Simulation summary

[rVV10] monoclinic HfTiZr2S6Se2 (Cm) (remark: doubtful): mean electron mass = 0.85 m_e
[r²SCAN] tetragonal ordered AlAs0.8Sb0.2 (I-4) (remark: without LO-TO splitting): top optical phonon = 350 cm-1
[r²SCAN] tetragonal ZnTl2 (I4/mcm), cell parameters taken from ZnIn2: calculated band gap = 0.0 eV
[GGA-PBEsol] monoclinic Pt2P3N (P21): lowest optical phonon at the zone centre (negative if imaginary) = 114.7 cm⁻¹